Simulation summary

Crystal	Case	Theory	Remark	Result
ZrO2 in the amorphous state	one triplet O2 molecule, bottleneck geometry for a single cell: centre to nearest atom of the empty glass 1.53 Å, shortest guest–glass separation O···Zr 2.12 Å	r²SCAN on r²SCAN+rVV10 geometries	not checked against measurements; a learned potential made the glass; bonds of the glass change; the search can miss sites where the gas takes an electron or reacts; for the intact gas, which may also react with the glass; the gas reacts beyond the saddle; a lower path may be missing	percolation barrier for permeation through the glass, measured from the free gas 4.54 eV
amorphous Ga2O3	one triplet O2 molecule, at one cell's bottleneck, centred 2 Å from the nearest atom of the undisturbed glass, closest contact O to Ga 2.14 Å	r²SCAN on r²SCAN+rVV10 geometries	not checked against measurements; a learned potential made the glass; bonds of the glass change; the search can miss sites where the gas takes an electron or reacts; the gas only turns or shifts at the saddle; a lower path may be missing	percolation barrier for permeation through the glass, measured from the free gas 4.01 eV; diffusion barrier (highest point on the lowest-barrier path through the glass, relative to the lowest-energy site) 3.08 eV
amorphous MgSiO3	one N2 molecule	PBE0-D3(BJ) on r²SCAN+rVV10 geometries	not checked against measurements; a learned potential made the glass; in some cells a lower path may be missing, or the top is approximate, as no saddle converged, or counted from a lower form of the glass, or one of the path's saddles is unconfirmed, so the barrier may be too low	overall permeation barrier along the optimal minimum-energy path (MEP) through the glass, referenced to the isolated gas species (5-cell median) 3.13 eV; median diffusion barrier over 5 cells (highest point on the lowest-barrier path through the glass, relative to the lowest-energy site) 3.24 eV
densified amorphous SiO2	one NO molecule, at one cell's bottleneck, in a ring of 10 Si and 10 O atoms, centred 2.04 Å from the nearest atom of the undisturbed glass, closest contact N to O 2.23 Å	r²SCAN+rVV10	not checked against measurements; the glass is a bond-switching model; the search can miss sites where the gas takes an electron or reacts	percolation barrier for permeation through the glass, measured from the free gas 1.48 eV; diffusion barrier (highest point on the lowest-barrier path through the glass, relative to the lowest-energy site) 1.68 eV; ΔZPE (permeation barrier) 0.06 eV
amorphous Hf2Si2O5N2	one He atom, at one cell's bottleneck, in a ring of 3 Hf, 2 Si, 2 N and 3 O atoms, centred 1.93 Å from the nearest atom of the undisturbed glass, closest contact He to O 2.08 Å	r²SCAN on r²SCAN+rVV10 geometries	not checked against measurements; a learned potential made the glass	percolation barrier for permeation through the glass, measured from the free gas 0.90 eV; diffusion barrier (highest point on the lowest-barrier path through the glass, relative to the lowest-energy site) 0.86 eV
MgAl2O4 in the amorphous state	one Ar atom, at one cell's bottleneck, in a ring of 4 Al, 1 Mg and 5 O atoms, centred 1.12 Å from the nearest atom of the undisturbed glass, closest contact Ar to Al 2.24 Å	rev-vdW-DF2 on r²SCAN+rVV10 geometries	not checked against measurements; a learned potential made the glass; bonds of the glass change; a lower path may be missing	percolation barrier for permeation through the glass, measured from the free gas 4.11 eV; diffusion barrier (highest point on the lowest-barrier path through the glass, relative to the lowest-energy site) 3.29 eV
amorphous Nb2O5	one Kr atom, at one cell's bottleneck, in a ring of 7 Nb and 7 O atoms, centred 1.97 Å from the nearest atom of the undisturbed glass, closest contact Kr to O 2.72 Å	r²SCAN on r²SCAN+rVV10 geometries	not checked against measurements; a learned potential made the glass; bonds of the glass change	percolation barrier for permeation through the glass, measured from the free gas 3.35 eV; diffusion barrier (highest point on the lowest-barrier path through the glass, relative to the lowest-energy site) 2.47 eV
GeSe2 in the amorphous state	one Ne atom	PBE0-D3(BJ) on r²SCAN+rVV10 geometries	not checked against measurements; a learned potential made the glass; in some cells the top is approximate, as no saddle converged	overall permeation barrier along the optimal minimum-energy path (MEP) through the glass, referenced to the isolated gas species (5-cell median) 0.39 eV; median diffusion barrier over 5 cells (highest point on the lowest-barrier path through the glass, relative to the lowest-energy site) 0.47 eV
amorphous TiSi2O6	one CO2 molecule, at one cell's bottleneck, in a ring of 7 Si and 7 O atoms, centred 1.74 Å from the nearest atom of the undisturbed glass, closest contact C to O 2.56 Å	r²SCAN+rVV10	not checked against measurements; a learned potential made the glass; for the intact gas, which may also react with the glass	percolation barrier for permeation through the glass, measured from the free gas 0.81 eV; diffusion barrier (highest point on the lowest-barrier path through the glass, relative to the lowest-energy site) 1.42 eV; ΔZPE (permeation barrier) 0.05 eV
CaMgSi2O6 in the amorphous state	one Ar atom	PBE0-D3(BJ) on r²SCAN+rVV10 geometries	not checked against measurements; a learned potential made the glass; in some cells a lower path may be missing, or the top is approximate, as no saddle converged	overall permeation barrier along the optimal minimum-energy path (MEP) through the glass, referenced to the isolated gas species (5-cell median) 2.44 eV; median diffusion barrier over 5 cells (highest point on the lowest-barrier path through the glass, relative to the lowest-energy site) 2.57 eV
Na2Si2O5 in the amorphous state	one H2 molecule, at one cell's bottleneck, in a ring of 2 Na, 4 Si and 6 O atoms, centred 2.25 Å from the nearest atom of the undisturbed glass, closest contact H to O 2.10 Å	rev-vdW-DF2 on r²SCAN+rVV10 geometries	not checked against measurements; a learned potential made the glass; one of the path's saddles is unconfirmed, so the barrier may be too low	percolation barrier for permeation through the glass, measured from the free gas 0.53 eV; diffusion barrier (highest point on the lowest-barrier path through the glass, relative to the lowest-energy site) 0.68 eV
amorphous SiOₓ with x = 1.5 (modelled as Si44O66)	one HF molecule, at one cell's bottleneck, in a ring of 7 Si and 5 O atoms, centred 2.16 Å from the nearest atom of the undisturbed glass, closest contact H to O 1.61 Å	rev-vdW-DF2 on r²SCAN+rVV10 geometries	not checked against measurements; the glass is a bond-switching model	percolation barrier for permeation through the glass, measured from the free gas 0.14 eV; diffusion barrier (highest point on the lowest-barrier path through the glass, relative to the lowest-energy site) 0.66 eV